First-principles data

- orthorhombic CoPt₂Cu in Pmmm, #47, palladium incorporated on the platinum sublattice (Pd_Pt), 25% Pd-doped: GGA-PBEsol a-axis length 2.704 Å, length of lattice vector b 3.573 Å, cell length c 5.408 Å, average bond length at the dopant site (12 nearest neighbors) 2.648 Å, ΔV/V (per-atom volumes) -0.495 %
- hexagonal NbSiC₂ in P6₃mc, #186: GGA-PBEsol volume per atom 12.2 Å³ per atom
- trigonal ordered W₀.₂₅Mo₀.₇₅SeTe in P3m1, #156, neutral native tungsten interstitial (Wᵢ), vs. pure elements, 36 atoms/cell: GGA-PBE (remark: doubtful: it includes the strain energy of another functional's geometry) formation energy 3.46 eV
- rhombohedral LiCo₃Fe₃Si₂Ge₂ in R3m, #160: PET-OMat-S (machine-learned potential) Voigt–Reuss–Hill shear modulus 75.51 GPa, Young's modulus (Voigt–Reuss–Hill average) 195.3 GPa, elastic tensor component C11 284.4 GPa, elastic tensor component C12 120.2 GPa, elastic tensor component C13 77.48 GPa, elastic tensor component C33 301.2 GPa
- orthorhombic ordered Ta₀.₅Nb₀.₅N in Imm2, #44: GGA-PBE (remark: doubtful) electronic density of states near the Fermi level (within about 0.2 eV) 0.062 states/eV per atom
- orthorhombic ordered Hf₀.₅Zr₀.₅SiSe₀.₅S₀.₅ in Imm2, #44: GGA-PBE theoretical band gap Eg 0.00 eV
- trigonal CsAlMo₂O₈ in P3̄m1, #164: GGA-PBEsol a-axis length 5.580 Å, cell length c 7.974 Å [measured: a = 5.551, c = 8.037 Å]
- rhombohedral NiPt (112̄0) surface in R3̄m, #166, 5.4-Å-thick slab: GGA-PBEsol work function Φ 5.11 eV
- trigonal ordered CdS₀.₅Se₀.₅ (112̄0) surface in P3m1, #156, 8.4-Å-thick slab: optB86b-vdW ionization potential 6.08 eV
- TaWN2 in Pmm2, under +1% of biaxial strain in the (010) plane ({11-20} on the underlying hexagonal axes): GGA-PBEsol electronic density of states near the Fermi level (within about 0.4 eV) 0.405 states/eV per atom
- CuPt-ordered GaAs₀.₅Sb₀.₅: GGA-PBEsol ΔHf -0.19 eV atom⁻¹
- monoclinic SnSi₄C₃Ge₂ in Cm, #8: r²SCAN (remark: doubtful: it includes the strain energy of another functional's geometry) ΔHf 0.24 eV atom⁻¹
- rhombohedral BiSbSe₂Te in R3m, #160, freestanding sheet, layer number N = 1: optB88-vdW cleavage energy Ecl 0.41 J/m2
- hexagonal ordered InSe₀.₅S₀.₅ in P6₃mc, #186, freestanding sheet, 3 monolayers: LDA (remark: doubtful) electron affinity χ 5.56 eV
- HfO2 in Pca21: GGA-PBE theoretical largest gap near EF 4.403 eV, theoretical energy gap between occupied and unoccupied states 4.403 eV [measured: HfO2 (phase not stated): band gap 5.8 eV (approximate)]
- monoclinic ordered YSc₀.₅In₀.₅N₂ (010) surface in C2/m, #12, 5.0-Å-thick slab: GGA-PBEsol electron affinity χ 3.26 eV
- CrO₂, (001)-oriented film, ~7 Å thick, outermost O replaced by S: GGA-PBE work function Φ 5.60 eV
- orthorhombic FeNiB₂ (100) surface in Pmn2₁, #31, 7.7-Å-thick slab: GGA-PBE (remark: doubtful) average nearest-neighbour interatomic distance 1.940 Å, slab thickness between the outermost nuclei 6.185 Å, minimum interatomic distance 1.789 Å
- trigonal ordered Mg₀.₁₂₅Cd₀.₃₇₅Zn₀.₅O in P3m1, #156, neutral oxygen vacancy (V_O) (next to 3 Cd and 1 Zn), vs. pure elements, 32 atoms/cell: SevenNet-l3i5 (machine-learned potential) formation energy 2.38 eV
- monoclinic LuNbS₆ in Pm, #6, freestanding sheet, layer number N = 1: LDA work function Φ 6.03 eV
- Hf4SeS3Te4, sheet: GGA-PBE average nearest-neighbour interatomic distance 2.675 Å, thickness excluding van der Waals radii 3.415 Å, a-axis length 7.620 Å, average distance from Se to its 3 nearest neighbors 2.682 Å, average distance from S to its 3 nearest neighbors 2.542 Å
- orthorhombic Ba₃P₄ (010) surface in Fdd2, #43, 9.2-Å-thick slab: PBE+D4 ionization potential 2.65 eV
- trigonal AuAg₂ (101̄1) surface in P3̄m1, #164, 12.0-Å-thick slab: PET-OMat-S (machine-learned potential) γ_surf 0.68 J/m2
- GeTe, Sb substituting for Ge in a sheet, 25% Sb: GGA-PBE thickness excluding van der Waals radii 2.954 Å, average bond length at the dopant site (3 nearest neighbors) 2.999 Å, change in the in-plane area per atom 5.621 %